Task: estimate the r2SCAN+rVV10 result for an adsorbed Cr monomer on clean ZrO2(-111) (monoclinic phase).
Answer: distance to the nearest O atom (at the easiest hop's saddle) 2.53 Å, height above the clean surface's outermost atom (at the easiest hop's saddle) 1.24 Å, Bader charge (at the easiest hop's saddle) 0.22 e and magnitude of its Hirshfeld spin moment (at the easiest hop's saddle) 5.32 μB

Q: What does r2SCAN+rVV10 give for a single Mg adatom on TiN(111), with a full layer of O in the places of the next N (remark: an idealized termination)?
A: The distance to the nearest O atom (at the easiest hop's saddle) is 1.97 Å, the height above the clean surface's outermost atom (at the easiest hop's saddle) is 1.47 Å, the Bader charge (at the easiest hop's saddle) is 1.36 e and the magnitude of its Hirshfeld spin moment (at the easiest hop's saddle) is 0.44 μB.

Task: estimate the r2SCAN+rVV10 result for a single Sb adatom on bare MgO(100).
Answer: distance to the nearest O atom (at its lowest site) 2.16 Å, height above the clean surface's outermost atom (at its lowest site) 2.25 Å, Bader charge (at its lowest site) -0.20 e and magnitude of its Hirshfeld spin moment (at its lowest site) 0.77 μB